Simulation summary

r2SCAN+rVV10 shifted to the HSE06 gap gives MoSe2 (space group P-6m2) a calculated absorption onset energy minus bandgap of 0.10 eV, a direct-transition absorption onset at α = 10 × 10⁴ cm⁻¹ of 1.95 eV, a 589 nm absorption coefficient due to k-conserving transitions of 13 per μm and a photovoltaic efficiency limit of a 0.5 μm film from direct optical transitions of 23.5 %. hybrid DFT (HSE06) gives NaNpO8Te2 (space group P-1, No. 2) a calculated minimum vertical gap between the valence and conduction bands of 2.25 eV, a calculated band-gap energy (incl. SOC) of 2.04 eV and a calculated min. direct gap (incl. SOC) of 2.07 eV. DFT (r2SCAN) gives AlPt2Y (space group Pnma, No. 62) an average Y Bader charge of 1.81 e, an average Pt Bader charge of -1.88 e and an average Al Bader charge of 1.94 e. DFT (r2SCAN) gives Pd3PtIn4 (space group R3) a bulk modulus B of 132 GPa. r2SCAN+rVV10 predicts that Ba2Ca2OP2 (space group I4/mmm, No. 139) has an electron effective mass in the ab plane of 0.20 m0 and an effective electron mass in the c direction of 1.3 m0. DFT (r2SCAN) predicts that BeCl4Li2 (space group Pnma, No. 62) has a shear modulus of 15.9 GPa, an E-modulus of 39.7 GPa, a negative ratio of transverse to axial strain of 0.25, a theoretical density of 2.07 g cm⁻³, a K of 25.9 GPa and a Ranganathan–Ostoja-Starzewski anisotropy index of 0.32. r2SCAN+rVV10 predicts that CH6CaCl3N3 (space group Pnma, No. 62) has a ΔHf of -0.97 eV per atom. DFT (r2SCAN) gives MnS4V2 (space group C2/m, No. 12) an n-type DOS effective mass of 1.2 m0, a conduction-band effective DOS at 300 K of 3.3e+19 per cm³, an energy separation to the next conduction band of the same spin of 0.02 eV, a separation between the spin-up and spin-down conduction band minima of 0.30 eV, an effective mass of holes of 1.0 m0 and a hole density-of-states effective mass of 1.1 m0. DFT (r2SCAN) predicts that Al3CuPd12 (space group P4/mmm, No. 123) has a small-sphere absorption in water over the 400–700 nm range of 16 μm²/μm³ and a small-sphere absorption in water over the 700–1350 nm range of 4.7 μm²/μm³. DFT (r2SCAN) gives Cu2EuF8K (space group I422, No. 97) a magnetic moment of 0.67 μB per atom. DFT (r2SCAN) predicts that SbSn5 (space group P6/mmm, No. 191) has a Sn 5s PDOS at EF (states/eV/Sn atom) of 0.080, a Sn 5p PDOS at EF (states/eV/Sn atom) of 0.35, a Sb 5s PDOS at EF (states/eV/Sb atom) of 0.051 and a Sb 5p PDOS at EF (states/eV/Sb atom) of 0.37. r2SCAN+rVV10 predicts that La7P5S (space group Cmcm) has a sulfur 3p band centre (filled states only, Fermi level at zero) of -4.50 eV. DFT (r2SCAN) predicts that Co2Pt6V (space group C2/m, No. 12) has a bare plasma frequency ωpl of 3.90 eV, a root mean square (RMS) electron velocity on the Fermi surface of 3.34 ×10⁵ m/s, a ρ0λ product of 12.1 ×10⁻¹⁶ Ω m², a lowest plasma frequency ωp of 3.48 eV, a plasma frequency along the direction where it is highest of 4.13 eV and a best-axis ρλ of 10.6 ×10⁻¹⁶ Ω m². DFT (r2SCAN) gives CaCu4Al6 (space group P-6m2) a ρλ along the worst axis of 23.9 ×10⁻¹⁶ Ω m². r2SCAN + spin-orbit coupling predicts that As2N2Th3 (space group C2/m, No. 12) has a valence-band spin-splitting energy of 0.00 meV, a linear spin-splitting coefficient for holes of 0.00 eV Å, a spin splitting ΔCB of 0.00 meV and a conduction-band spin-splitting coefficient α of 0.00 eV Å. r2SCAN+rVV10 shifted to the HSE06 gap gives Bi4GeSTe6 (space group P-3m1, No. 164) a refractive index for 589 nm light polarised normal to the c axis of 6.20 and a refractive index along the c axis at 589 nm of 8.24. r2SCAN+rVV10 gives AsIn3Se4Zn (space group P1, No. 1) a shear modulus of 20.1 GPa, an E-modulus of 51.2 GPa, a negative ratio of transverse to axial strain of 0.27, a theoretical density of 5.42 g cm⁻³, a K of 37.2 GPa and a Ranganathan–Ostoja-Starzewski anisotropy index of 1.1. DFT (r2SCAN) predicts that EuNiAl4Si2 (space group P4/mmm) has an ε2^inter(3 eV) of 22 and an ε2^inter(5 eV) of 9.3. r2SCAN+rVV10 predicts that Mo2NbTe6 (space group C2/m, No. 12) has a closest Mo–Te contact distance of 2.65 angstrom and a closest Nb–Te contact distance of 2.77 angstrom. DFT (r2SCAN) gives FePd6Cu2 (space group Fmmm) a μ0M of 0.45 T and a spin polarization of the density of states at the Fermi level of -32 %. DFT (r2SCAN) gives Al4NbZr (space group F-43m, No. 216) a small-sphere absorption in water over the 400–700 nm range of 11 μm²/μm³ and a small-sphere absorption in water over the 700–1350 nm range of 5.6 μm²/μm³. DFT (r2SCAN) predicts that Ge4ScZr (space group Amm2, No. 38) has an unscreened Drude plasma frequency ħω_p of 4.24 eV, a minimum unscreened plasma energy over polarizations of 2.74 eV, a lowest plasmon energy of 17.39 eV, a −ε1/ε2 at 633 nm of 0.03, a solar absorptance αs (opaque) of 41 % and a fraction of daylight transmitted by a 10-nm-thick film of 21 %. DFT (r2SCAN) predicts that Co28Al (space group I-43m) has a ΔHf of 0.01 eV per atom. DFT (r2SCAN) gives CrNiAs2 (space group Pnnm) an atomic volume of 15.5 A^3/atom. r2SCAN+rVV10 gives AtBr2Zr (space group Ama2, No. 40) a Zr 4d orbital occupancy per atom of 2.8, a zirconium 4d band centre (filled states only, Fermi level at zero) of -3.97 eV, an At 6p orbital occupancy per atom of 5.1, an astatine 6p band centre (filled states only, Fermi level at zero) of -3.64 eV, a Br 4p orbital occupancy per atom of 5.3 and a bromine 4p band centre (filled states only, Fermi level at zero) of -4.86 eV. DFT (r2SCAN) gives KGa(SO4)2 (space group C2/m) an atomic volume of 13.3 A^3/atom. DFT (r2SCAN) predicts that Rh2IrS6 (space group C2/m) has a C46 of 7.7 GPa. r2SCAN+rVV10 gives P4S6 (space group P21/m, No. 11) a C46 of 3.3 GPa. r2SCAN+rVV10 gives Br8CeNa2Pb (space group P2/m, No. 10) an EFG tensor eigenvalue Vzz for Na of 0.58 ×10²¹ V/m², a ηQ(Na) of 0.18, an absolute value of the nuclear quadrupole coupling constant of sodium of 1.46 MHz, a highest NQR transition frequency for Na of 0.734 MHz, an EFG tensor eigenvalue Vzz for Pb of -31.3 ×10²¹ V/m² and a ηQ(Pb) of 0.23. DFT (r2SCAN) gives CuFe3 (space group Cmmm, No. 65) a Fe 3d orbital occupancy per atom of 6.8, an iron 3d band centre (filled states only, Fermi level at zero) of -2.49 eV, a Cu 3d orbital occupancy per atom of 9.7 and a copper 3d band centre (filled states only, Fermi level at zero) of -3.27 eV. r2SCAN+rVV10 gives CoTa2Se6 (space group P-1) a bulk modulus B of 40 GPa. DFT (r2SCAN) predicts that AuBa2In4Pd (space group Amm2, No. 38) has an ε2^inter(3 eV) of 12 and an ε2^inter(5 eV) of 4.2.